[DFT-PBEsol] tetragonal NbRu2RhAl2 (space group P4mm, No. 99): ΔH_f = -0.65 eV/atom
[DFT-r2SCAN] monoclinic Ca2ScAgS4 (space group P2/m, No. 10), uniaxially strained by -1.2% along [100] (remark: doubtful): average electron effective mass = 0.62 m₀